Calculated properties

Formula  Case  Theory  Remark  Quadrupole interaction constant C_Q of the ⁷¹Ga nucleus [MHz]
amorphous InGaZnO4  Ga atom (bonded to 5 O; 3.36 Å from the defect) at interstitial H (charge -1; as H on metal; nearest metals In at 1.8 Å, In at 1.8 Å, Ga at 2.7 Å, Ga at 3.1 Å and In at 3.2 Å)  LAK on r2SCAN geometries  such values missed their lab check; a learned potential made the glass; usually not the lowest form at this charge  19.8